{"formula": "hexagonal MnAl₃", "sg": "P6₃/mmc", "case": "partner: MgO(001)", "xc": "DFT-r2SCAN", "Wad on MgO(001) (r2SCAN) [J/m^2]": 0.36, "W_adh/(2γ_film) on MgO(001) calculated with r²SCAN": 0.15, "interface energy with MgO(001) (r2SCAN) [J/m^2]": 1.93}
{"formula": "CdBr₂ (0001) [4H polytype]/Si (111) junction", "xc": "r²SCAN+rVV10 with HSE06 band edges", "valence band offset ΔEv (positive if lower in Si) [eV]": -2.63, "conduction band offset ΔEc (positive if lower in Si) [eV]": 0.138}
{"formula": "Sr4Bi2O", "sg": "I4mm", "xc": "r²SCAN+rVV10", "mean atomic volume [Å³ per atom]": 31.3}
{"formula": "orthorhombic In₅P₃S₃", "sg": "Pmm2", "xc": "DFT-HSE06", "HSE06 Fermi surface complexity factor for electrons": 0.9, "HSE06 electron effective mass along the lightest direction [m_e]": 0.15, "HSE06 electron effective mass along the heaviest direction [m_e]": 0.18, "minimum vertical separation between the two lowest conduction bands near the CBM (HSE06) [eV]": 1.1, "assured electron complexity factor (HSE06)": 0.9, "assured electron density-of-states effective mass (HSE06) [m_e]": 0.16}
{"formula": "SrSnO₃/YGaₓIn₁₋ₓO₃ (x = 0.25) heterostructure, strained to PbSnO₃ (001)", "xc": "a dielectric-dependent hybrid + SOC", "remark": "this method failed a lab check: barrier for electrons", "conduction band offset ΔEc (positive if lower in SrSnO₃) [eV]": 1.36}
{"formula": "Pnma Co2Si(100) on C2/m As2Te3(201)", "xc": "r²SCAN+rVV10 with HSE06 band edges", "remark": "this method failed a lab check: a barrier's change between two metals on one substrate", "electron Schottky barrier [eV]": 0.313, "hole Schottky barrier [eV]": 0.353}
{"formula": "tetragonal TlInSe₂", "xc": "an estimate of the branch point (r²SCAN)", "EBP − E_VBM [eV]": 0.57}
{"formula": "Rh (110)/GaP (110) interface", "xc": "r²SCAN+rVV10 with HSE06 band edges", "remark": "this method failed a lab check: a barrier's change between two metals on one substrate", "electron Schottky barrier [eV]": 1.25, "hole Schottky barrier [eV]": 0.958}
{"formula": "vertical WSe₂/PtSTe heterostructure of monolayers", "xc": "r²SCAN+rVV10 with HSE06 band edges", "remark": "this method failed a lab check: barrier for holes", "valence band offset ΔEv (positive if lower in WSe₂) [eV]": 0.252}
{"formula": "Fm-3m NdSe(100) on Cmcm LaRh(010)", "xc": "r²SCAN+rVV10", "work of separation (WoS) [J/m^2]": 0.949, "shortest interfacial contact distance [Å]": 2.58, "contact potential [eV]": -0.292}
{"formula": "Nb₄N₅ (001) on a cubic GeTe (100) substrate", "xc": "r²SCAN+rVV10", "remark": "this method failed a lab check: work of separation", "work of separation (WoS) [J/m^2]": 1.01}
{"formula": "bilayer ThSe3", "xc": "r²SCAN+rVV10", "normal interface stiffness (Knn) [GPa/nm]": 41.9, "shear stiffness [GPa/nm]": 15.2, "interlayer distance between facing atomic planes [Å]": 3.00}
{"formula": "IrLa/a-ZrO₂", "xc": "DFT-r2SCAN", "remark": "a learned potential made the glass", "Φm,vac (separated metal slab) [eV]": 2.75, "unrelaxed interfacial separation energy per unit area [J/m^2]": 3.29}
{"formula": "Au (100)/TeO₂ (101) interface", "xc": "r²SCAN+rVV10 with HSE06 band edges", "remark": "this method failed a lab check: a barrier's change between two metals on one substrate", "electron Schottky barrier [eV]": 1.84, "hole Schottky barrier [eV]": 2.29}
{"formula": "Fm-3m PtIn2(111) on Pnma InSbS3(001)", "xc": "r²SCAN+rVV10", "remark": "this method failed a lab check: work of separation", "work of separation (WoS) [J/m^2]": 0.443}
{"formula": "I4/mmm BaO2(001) on C2/c Y2MoO6(100)", "xc": "r²SCAN+rVV10", "work of separation (WoS) [J/m^2]": 0.904, "shortest interfacial contact distance [Å]": 2.25, "interface dipole potential step ΔV [eV]": -0.437}